Compound	Symmetry	Theory	Remark	Result
half-Heusler LuPdSb	F-43m	LDA	without LO-TO splitting	highest Γ-point phonon frequency 168 cm-1
NiCu2Hg	#123	PET-OMAD-S (machine-learned potential)	-	average volume per atom 13.1 A^3/atom